Compound & System & Theory & Result \\
\hline
gaseous Te(SMe)2⁻ & doublet, anion of: bis(methanethiolato)tellurium & ωB97X-D3(BJ) & Hirshfeld partial charge on tellurium -0.20 e; Hirshfeld charge on each methanethiolato ligand -0.40 e; Hirshfeld spin on Te 0.55; Hirshfeld spin population on each methanethiolato ligand 0.23 \\
gaseous TeHPh⁺ & doublet, cation of: hydrido(phenyl)tellurium & ωB97X-D3(BJ) & Hirshfeld partial charge on tellurium 0.59 e; charge from Hirshfeld population analysis on the lone H bound to the central Te 0.06 e; Hirshfeld charge on the phenyl ligand 0.35 e; Hirshfeld spin on Te 0.68; spin population (Hirshfeld) of the terminal hydrogen attached to the central tellurium 0.01; Hirshfeld spin population on the phenyl ligand 0.31 \\